Computed values

Nd3Te4 [I-43d] by r2SCAN0 -> unit-cell parameter a 9.524 Å; vs lab value: a = 9.43 Å (Th3P4 type)